We ran PBEsol on HSE06 geometries on the complex formed by C substituting for O and C substituting for O in alpha-Al2O3 [No. 167] (charge -1, spin 1/2, about C1 symmetry, nucleus: Al with 5 O at 1.81 to 2.12 Å and 1 C at 1.99 Å, 1.99 Å from the atom with the most spin) (remark: the isotropic part lacks core polarization) and found that its isotropic ²⁷Al HFCC is 15.1 MHz and its b(²⁷Al) = (A∥ − A_iso)/2 is 2.71 MHz. We ran HISS on the complex formed by a substitutional As dopant and a substitutional Bi dopant in diamond-cubic Ge [No. 227] (spin magnetic moments of 1 and 0 μB in charge states +1 and 0, respectively) (remark: one charge is never the lowest (negative U); it has rearranged away from the named sites; one vibration describes it poorly; such values missed their lab check) and found that its SHR in charge state +1, from the geometry of charge state 0 is 57, its effective vibrational quantum ħΩ at charge +1 along the generalized coordinate Q between charge states +1 and 0 is 11 meV and its effective vibrational quantum ħΩ at charge 0 along the generalized coordinate Q between charge states +1 and 0 is 13 meV. We ran r2SCAN+rVV10//rev-vdW-DF2 on the SiH2I/CoSi(100) adsorption system (Co/Si-terminated, 3.4 CH2CHCH2/nm² preadsorbed) (surface cell area 1.17 nm²) (remark: the same calculation in rev-vdW-DF2 missed its lab check on clean surfaces; the layer rearranges into a higher form than its reference, and a lower one may exist; the slab's lower magnetic state isn't used) and found that its formation energy relative to SiH4(g), HI(g) and H2(g) is -2.52 eV and its ΔE_ads relative to the clean surface (positive = weaker adsorption) is 0.50 eV. We ran DFT-HSE06 on Sc on Ta's site in Ta3N5 [Cmcm] (on the 4c site with 6 N neighbours at a mean 2.08 Å) and found that its distance between Sc and its nearest neighbor N in the +3 charge state is 2.08 Å, its off-center distance of the Sc dopant, charge state +3 is 0.30 Å, its distance between Sc and its nearest neighbor N in the +2 charge state is 2.12 Å, its off-center distance of the Sc dopant, charge state +2 is 0.15 Å, its distance between Sc and its nearest neighbor N in the -2 charge state is 2.12 Å and its off-center distance of the Sc dopant, charge state -2 is 0.01 Å. We ran DFT-r2SCAN on an extra Ir atom in amorphous Y2O3 (mean over cells' lowest sites) (remark: not checked against measurements; a learned potential made the glass) and found that its trap level Et − Ev (2+/3+) is 1.09 eV, its trap level Et − Ev (1+/2+) is 1.78 eV and its trap level Et − Ev (1−/1+) is 2.86 eV. We ran dielectric-dependent range-separated hybrid r2SCAN on a freestanding 2H-phase MoS2 monolayer with one S atom replaced by P under 2% in-plane biaxial compression (remark: a charge is only barely stable) and found that its ground-state charge for electron chemical potential at midgap is -1 e, its upper limit of the stable charge-state range is 1 e and its smallest stable q (signed) is -1 e. We ran HSE06-D3(BJ)//r2SCAN+rVV10 on the etch step I(g) → I (on its neighbour Si and a further Si), with the surface's Si-Si parted (the first reaction of I• near the Si-Si back bond of (*Si)2(*SiH)SiI) on dimer-reconstructed Si(100)-(2×1) surface with each dimer atom capped by one H (1.18 nm² surface cell) (remark: not checked against measurements; the gas has taken charge in one state, which semilocal DFT tends to put too low; without the halogen atom's spin-orbit coupling) and found that its E_ads before reaction (negative = bound) is -0.53 eV. We ran RPBE on r2SCAN geometries on an extra Ga atom in amorphous W39Si23N38 (relaxed from the largest voids, mean over sites) (remark: the same calculation in r2SCAN missed its lab check; a learned potential made the glass; the glass settled further at some sites; single hops understate the barrier to diffusion) and found that its Em of the easiest single hop is 1.18 eV and its solution energy at the saddle point of the lowest-barrier hop, relative to bulk Ga is 1.37 eV. When the dissociation of adsorbed BH3 into adsorbed BH2 and H on O-precovered Ru(0001) (11.8 O atoms per nm²) (surface cell area 1.02 nm²) is calculated with RPBE//rev-vdW-DF2 (remark: any barrier to entering the layer is left out), the ETS relative to the gas-phase reactant is -0.61 eV. We ran r2SCAN+rVV10 with HSE06 band edges on N substituting for Se in tetragonal ordered Mg0.5Zn0.5Se [No. 115] (ordered alloy, elemental reference states for all atomic chemical potentials) (remark: not checked against measurements) and found that its formation energy ΔEf with the Fermi level at the center of the bandgap is 2.40 eV and its energetically most favorable charge state, Fermi level halfway between VBM and CBM is -1 e. We ran DD-PBE0 on HSE06 geometries on the complex formed by Lu substituting for Hf and a Cu interstitial defect in monoclinic HfO2 (charge +1, spin 1/2, about C1 symmetry, nucleus: Hf with 7 O at 2.05 to 2.20 Å and 1 Cu at 2.55 Å, 2.55 Å from the atom with the most spin) (remark: hardly checked against measurements for such a metal; the isotropic part lacks core polarization) and found that its ¹⁷⁷Hf Fermi contact hyperfine interaction is -5.47 MHz and its ¹⁷⁷Hf dipolar HFC A_dip (A∥ = A_iso + 2A_dip) is -0.30 MHz. We ran transition-state theory on RPBE with r2SCAN+rVV10's prefactor on a single Ru atom adsorbed on a pseudomorphic Ag bilayer on W(110) (remark: not checked against measurements; the added element's arrangement is assumed) and found that its single-path hopping rate in the most favourable direction at 25 °C is 1.2e+07 s⁻¹ and its single-path hopping rate in the most favourable direction at 100 °C is 1.4e+08 s⁻¹. We ran DFT-r2SCAN on H_i near a-SiO2 on β-Ga2O3(-201) (5.2 Å into the β-Ga2O3 from interface 1, bonded to 1 O at charge +1, bonded to 1 Ga at charge -1) (remark: one site in one model; the H stays a proton, with its electrons on the stack's own atoms; its depth differs with its charge; the same calculation in HSE06 missed its lab check) and found that its effective correlation energy U_eff at charge state 0 is -1.66 eV. We ran harmonic transition-state theory on rev-vdW-DF2 on the reaction CH2NH* → CH2* + NH* on Al-terminated NiAl(100) (remark: this method missed its lab check on barriers) and found that its log10 of the rate constant of the forward reaction in s⁻¹ at 200 °C is -0.3, its log10 of the rate constant of the forward reaction in s⁻¹ at 300 °C is 2.2, its log10 of the rate constant of the forward reaction in s⁻¹ at 400 °C is 4.0, its log₁₀(k_−1/s⁻¹), reverse step, per site with θ = 1 for each reacting adsorbate, T = 300 °C is -2.4 and its log10 of the reactive sticking coefficient at 300 °C is 0.0. We ran transition-state theory on r2SCAN+rVV10 with PBEsol's prefactor on a single Nb adatom at an A step (with a square microfacet) of Pt(111) (remark: this method missed its lab check on barriers; the adatom is metastable, as it's lower once it enters or rearranges the surface; the slab's magnetism may be an artefact; only a scale, as the barrier is under 3 kT) and found that its on-terrace surface-diffusion hopping rate per path at 250 °C is 3e+11 s⁻¹ and its on-terrace surface-diffusion hopping rate per path at 400 °C is 5.4e+11 s⁻¹. When the SiH3CH3* → CH3* + SiH3* step on Si-terminated tetragonal-phase MoSi2(112) at a N(CH3)2 pre-coverage of 4.0 nm⁻² (surface cell area 1.24 nm²) is calculated with optB88-vdW//rev-vdW-DF2 (remark: the same calculation in rev-vdW-DF2 missed its lab check on clean surfaces' barriers; the barrier may be too low, as DFT didn't follow the whole path), the activation energy from the adsorbed reactant is 1.92 eV and the ETS relative to the gas-phase reactant is 1.52 eV.